diamond-cubic germanium (Fd$\bar{3}$m, No. 227), substitutional W (W$_{Ge}$), at the measured lattice, charge -1, spin 1/2, about D2d symmetry, nucleus: Ge with 1 W at 2.45 Å and 3 Ge at 2.45 to 2.46 Å, 2.45 Å from the atom with the most spin, mean of 4 alike; DD-PBE0 on HSE06 geometries (remark: the isotropic part lacks core polarization); isotropic component of the germanium-73 hyperfine tensor: 15.1 MHz; ⁷³Ge dipolar hyperfine constant T (A∥ = a$_{iso}$ + 2T): 0.30 MHz